PBE run on C11b Cr2Al (I4/mmm, no. 139), Si_Al center, 11.1% Si finished: electronic density of states near the Fermi level (within about 0.4 eV) = 0.752 states/eV per atom